An inhibitor layer of tris(dimethylamino)(methyl)silane (bound by SiMe(NMe2)3 → SiC7H20N3* + ½ H2) on bare TiN(100) (1.78 nm² cell) was studied in optB88-vdW//r2SCAN+rVV10 (remark: r2SCAN+rVV10 missed its lab check on layers' densities and losses; its electronic state is in doubt; this layer may not form), where its saturation uptake per unit area, until sites run out or further molecules gain over 0.5 eV less than the first equals 1.1 molecules per nm².